First-principles data

As measured, TiAl (γ, P4/mmm) has a Poisson's ratio of 0.238.
Q: What does r²SCAN give for γ-TiAl [P4/mmm, no. 123]?
A: The elastic constant C13 is 89.05 GPa, the elastic constant C33 is 184.0 GPa, the elastic constant C44 is 124.1 GPa, the Poisson's ratio (Hill average) is 0.238, the longitudinal speed of sound in a polycrystal is 7.616 km/s and the transverse speed of sound in a polycrystal is 4.465 km/s.

Task: estimate the GGA-PBEsol result for LiAgSc₂Te₄ [I4̄, no. 82].
Answer: elastic constant C13 30.42 GPa, elastic constant C33 38.02 GPa, elastic constant C44 6.77 GPa, Poisson's ratio (Hill average) 0.421, longitudinal speed of sound in a polycrystal 2.955 km/s and transverse speed of sound in a polycrystal 1.089 km/s

Q: What does GGA-PBEsol give for ZrRuPdGa [I4̄m2, no. 119]?
A: The elastic constant C13 is 161.1 GPa, the elastic constant C33 is 256.9 GPa, the elastic constant C44 is 79.42 GPa, the Drude plasma energy (mean over directions) is 4.634 eV, the Drude plasma energy (in the basal plane) is 1.816 eV and the Drude plasma energy (along c) is 7.605 eV.

Q: What does GGA-PBEsol give for CsScSeTe [R3m]?
A: The elastic constant C13 is 22.99 GPa, the elastic constant C33 is 77.67 GPa, the elastic constant C44 is 24.37 GPa, the Poisson's ratio (Hill average) is 0.252, the longitudinal speed of sound in a polycrystal is 3.592 km/s and the transverse speed of sound in a polycrystal is 2.069 km/s.

Task: estimate the HSE result for HfNb3 [P4/mmm].
Answer: elastic constant C13 133.9 GPa, elastic constant C33 196.6 GPa, elastic constant C44 23.49 GPa, Poisson's ratio (Hill average) 0.413, longitudinal speed of sound in a polycrystal 4.393 km/s and transverse speed of sound in a polycrystal 1.689 km/s

Q: What does GGA-PBEsol give for ordered MgSi₀.₅Ge₀.₅As₂ [I4̄, no. 82]?
A: The elastic constant C13 is 49.94 GPa, the elastic constant C33 is 66.86 GPa, the elastic constant C44 is 38.46 GPa, the Poisson's ratio (Hill average) is 0.310, the longitudinal speed of sound in a polycrystal is 4.909 km/s and the transverse speed of sound in a polycrystal is 2.577 km/s.

Q: What does GGA-PBEsol give for ordered Cs₂S₀.₅Se₀.₅ [R3̄m, no. 166]?
A: The elastic constant C13 is 11.58 GPa, the elastic constant C33 is 21.23 GPa, the elastic constant C44 is 6.92 GPa, the Poisson's ratio (Hill average) is 0.327, the longitudinal speed of sound in a polycrystal is 2.387 km/s and the transverse speed of sound in a polycrystal is 1.210 km/s.

Task: estimate the GGA-PBEsol result for ordered AlP₀.₂₅As₀.₅Sb₀.₂₅ [I4̄2m, no. 121].
Answer: elastic constant C13 53.22 GPa, elastic constant C33 103.4 GPa, elastic constant C44 49.11 GPa, Poisson's ratio (Hill average) 0.272, Vickers hardness (empirical estimate) 5.697 GPa and longitudinal speed of sound in a polycrystal 5.776 km/s

Task: estimate the WC result for ordered Mg₀.₅Zn₀.₅Se [P3m1, no. 156].
Answer: elastic constant C13 36.48 GPa, elastic constant C33 90.22 GPa, elastic constant C44 13.94 GPa, Poisson's ratio (Hill average) 0.353, longitudinal speed of sound in a polycrystal 4.310 km/s and transverse speed of sound in a polycrystal 2.054 km/s

Task: estimate the GGA-PBEsol result for Sc₂Ga [I4/mmm, no. 139].
Answer: elastic constant C13 62.16 GPa, elastic constant C33 105.8 GPa, elastic constant C44 73.12 GPa, Drude plasma energy (mean over directions) 3.185 eV, Drude plasma energy (in the basal plane) 3.562 eV and Drude plasma energy (along c) 2.248 eV

Task: estimate the GGA-PBEsol result for CdScAsSe [R3m, no. 160].
Answer: elastic constant C13 45.36 GPa, elastic constant C33 76.67 GPa, elastic constant C44 7.76 GPa, Poisson's ratio (Hill average) 0.415, longitudinal speed of sound in a polycrystal 3.823 km/s and transverse speed of sound in a polycrystal 1.454 km/s

Q: What does HSE give for HfAuAl [P6̄m2, no. 187]?
A: The elastic constant C13 is 94.32 GPa, the elastic constant C33 is 186.8 GPa, the elastic constant C44 is 80.75 GPa, the Poisson's ratio (Hill average) is 0.273, the longitudinal speed of sound in a polycrystal is 4.448 km/s and the transverse speed of sound in a polycrystal is 2.485 km/s.